Simulation summary

CH3CH2I* dissociation to CH2CH2I* + H* on PF3/Mo(110) with 3.6 PF3 species/nm², in-plane cell area 1.12 nm²
functional: harmonic transition-state theory on r²SCAN+rVV10//rev-vdW-DF2
remark: the same calculation in rev-vdW-DF2 missed its lab check on clean surfaces' barriers; the saddle is mainly another motion than the bond's breaking; further bonds break past the saddle
log10(k_f/s⁻¹) at 200 °C: 11.1
log10(k_f/s⁻¹) at 300 °C: 11.3
log10(k_f/s⁻¹) at 400 °C: 11.4
base-10 logarithm of the per-site reverse rate constant in s⁻¹ at 300 °C and unit coverages: 5.4

a-Ga-Zn-O (cation ratio Ga:Zn = 2:1), Zn atom (bonded to 4 O; to 5 O without the defect; 2.87 Å from the defect) at an O vacancy holding one H (charge +1; as H on metal; the missing O was bonded to 2 Ga and 1 Zn; nearest metals Ga at 1.7 Å, Zn at 2.0 Å, Ga at 2.5 Å, Zn at 2.9 Å and Ga at 3.1 Å)
functional: r2SCAN
remark: not checked against measurements; a learned potential made the glass; includes a lasting rearrangement of the glass; without the cell's charged background, about 0.2 eV higher per unit of positive charge; with the core hole its sign may differ
initial-state Zn 1s binding energy relative to the average for zinc in the defect-free film: 0.07 eV
Zn 1s binding energy shift without final-state effects, relative to the same atom in the absence of the defect: 0.20 eV

Mo substituting for Ti at the coincidence interface of C54 TiSi2(001) with Si-terminated 3C-SiC(111), substituting for Ti 1.2 Å from the interface plane, one solute atom per 0.59 nm², matched at 3:7 surface cells, rotated by 10.7°, SiC strained by 1.6% and 1%, with a the shortest axis and c the longest
functional: r2SCAN
remark: not checked against measurements; an idealized interface, with no sites tried inside the SiC
energy change on moving the solute from a substitutional site in bulk TiSi2 to the segregation site: 0.08 eV

the aqueous cleavage of the Si-Si bond of Si(OH)3-Si(GeH3)3 (a cluster model of SiGe) by HF, 3 further explicit waters, etchant at 1 mol/L, associative path
functional: LC-ωPBE-D3(BJ)/SMD//B3LYP-D4
remark: this method missed its lab check
G(reactant complex) − G(separated reactants) at 25 °C: 15.6 kJ/mol
Gibbs energy of activation for TS1 measured from the separated reactants (Si-F formation and H transfer, 25 °C): 55.2 kJ/mol
Gibbs free energy of the first intermediate (adduct) relative to the separated reactants at 25 °C: 35.9 kJ/mol
ΔG(TS2, Si–Si cleavage) vs. separated reactants at 25 °C: 80.2 kJ/mol
free energy of intermediate 2, with the bond cleaved and a new group on the centre, relative to the isolated reactants at 25 °C: 59.1 kJ/mol
relative free energy of TS3 (3 H transfers, 25 °C, isolated reactants = 0): 65.3 kJ/mol

cassiterite (tin dioxide), substitutional zinc on the tin site, total magnetization (μB): 3 for q = +1, 2 for q = 0
functional: HSE06
remark: the same atoms are lower as another defect; the carrier changes its orbital on the way; such barriers missed their lab check, and real ones can be far lower
activation barrier for capture of an electron at charge +1, Marcus model: 0.48 eV
activation barrier for capture of a hole at charge 0, Marcus model: 0.06 eV

perovskite cell of 8 CaTiO3 units with co-substitution of 4 Ca by Sr and 4 Ti by Hf, single SQS, zero stress, space group P1
functional: PBEsol
remark: not checked against measurements
highest Γ-point optical phonon frequency (40-atom cell, without LO-TO splitting): 826 cm-1

α-Al2O3 (0001) (hydroxylated, bridging OH: 15.3 nm⁻²), C atom (in a molecule with no bond to the surface; bonded to H, 2 C and Ru; C-C 1.43 to 1.52 Å, C-Ru 2.16 Å; one of 4 alike) of intact adsorbed (benzene)(1,3-cyclohexadiene)ruthenium, 0.73 nm⁻² coverage
functional: r²SCAN on r²SCAN+rVV10 geometries
C Bader charge (ground state): -0.11 e
C Bader charge (core-hole state, incl. hole charge): -1.13 e
core-hole-induced increase in the adsorbate's Bader electron count (overestimates CT): 0.05
range of initial-state C 1s core-level shifts among like atoms (max − min): 0.25 eV

amorphous In-Ga oxide (In:Ga = 1:2), O atom (neighbours In at 2.06 Å (which has 6 O), In at 2.10 Å (5 O), In at 2.31 Å (6 O); 3.85 Å from the defect) at an O vacancy holding one H (charge 0; as H on metal; the missing O was bonded to 1 In and 2 Ga; nearest metals Ga at 1.8 Å, Ga at 1.9 Å, In at 2.5 Å, In at 3.3 Å and Ga at 3.4 Å)
functional: HSE06 on r²SCAN geometries
remark: a learned potential made the glass; this form is never the stable one in HSE06
s contribution to the local spin moment in the PAW sphere: 0.005 electrons
p-orbital spin population in the atom's PAW sphere: 0.053 electrons

gas-phase dissociative ionization e⁻ + IrCp(vtms)(CO) → IrCp(CO)⁺ + SiMe3(vinyl) + 2 e⁻, vtms: vinyltrimethylsilane
functional: PBE0-D3(BJ)//ωB97X-D3(BJ)
remark: not checked against measurements
thermodynamic energy threshold E_thr at 0 K: 9.74 eV

hydroxylated cubic bixbyite In2O3(111) (3.4 bridging OH/nm²), F atom (in F5W; bonded to W; F-W 1.84 Å; one of 2 alike) of the adsorbed product of the step O-H* + WF6 → O-WF5* + HF, 0.56 nm⁻² coverage
functional: r²SCAN ΔSCF on r²SCAN+rVV10 geometries
remark: its lab check passed, but had no case like this; the product may have lower forms; less sure, as electrons probably drifted into a level that the hole pulls down
F 1s binding energy (referenced to the vacuum level of the adsorbate-free surface, calibrated to one measured line): 690.65 eV

polar orthorhombic (Pca21) ZrO2 with Ge on 3.12% of the cation sites and Sn on 3.12% of the cation sites, stress-free, one quasi-random Zr30GeSnO64 cell, single domain, axis 1 the long one and 3 along the polarization as counted from fluorite
functional: HSE06
remark: not checked against measurements
second-order elastic constant C44: 82 GPa
second-order elastic constant C55: 61 GPa
second-order elastic constant C66: 103 GPa

2H-aluminum nitride, substitutional potassium on the aluminum site, total magnetization (μB): 0 for q = 0, 1 for q = -1
functional: r2SCAN
remark: the spin is unsure; may be a broken-symmetry spin state; such values missed their lab check
energy released on relaxing charge state 0 from the equilibrium geometry of charge state -1 to its own: 0.52 eV
S (q = 0, from the q = -1 geometry): 11
effective vibrational energy ħΩ of the charge 0 state along the 0/-1 configuration coordinate: 36 meV
energy released on relaxing charge state -1 from the equilibrium geometry of charge state 0 to its own: 0.56 eV
S (q = -1, from the q = 0 geometry): 11
effective vibrational energy ħΩ of the charge -1 state along the 0/-1 configuration coordinate: 38 meV

missing oxygen atom in amorphous In-Ga-Zn oxide with In, Ga and Zn in the atomic ratio 3:2:1, 174-atom cell, configuration 1
functional: HISS + transition-state theory with r²SCAN prefactors
remark: a learned potential made the glass; not checked against measurements
log10 D (cm²/s) at 100 °C, q = +2: -22.6
log10 D (cm²/s) at 200 °C, q = +2: -17.9
log10 D (cm²/s) at 300 °C, q = +2: -14.9
log10 D (cm²/s) at 400 °C, q = +2: -12.8

clean (0001) surface of cobalt, Cl atom (bonded to 3 Co of the surface) of reacted WOCl4 (split into Cl3OW (on Co) and Cl (on Co)), 1.19 nm⁻² coverage
functional: PBEsol ΔSCF on r²SCAN+rVV10 geometries
remark: not checked against measurements; other products may be lower
ΔBE(Cl 2p3/2) vs. Cl bonded to W in WOCl4(g) (adsorbate-free surface work function Φ added): -2.23 eV

the reaction AlH(CH3)2Cl* → AlH(CH3)Cl* + CH3* on Al/Cu-terminated θ-CuAl2(101)
functional: r²SCAN+rVV10//rev-vdW-DF2
remark: the same calculation in rev-vdW-DF2 missed its lab check; a bond is so stretched that an adsorbate may be little more than its pieces; the barrier may be far too high, as the path may not begin at the reactant's lowest pose
forward barrier E_a,fwd, referenced to the adsorbed reactant: 1.06 eV

dimolybdenum carbide (space group Pbcn), chlorine hopping between interstitial positions
functional: RPBE on rescaled r²SCAN geometries
remark: not checked against measurements; the lowest interstitial has a host atom off its site, which may take a high barrier to reach; in the undisturbed crystal it would dissolve less, bind to vacancies more strongly and perhaps move faster; the small cell strains the saddle, raising its energy; reaching this path from the most stable site may cost more
migration barrier for 3D diffusion without ZPE correction: 2.21 eV
E_m for 3D diffusion (incl. r2SCAN ZPE): 2.21 eV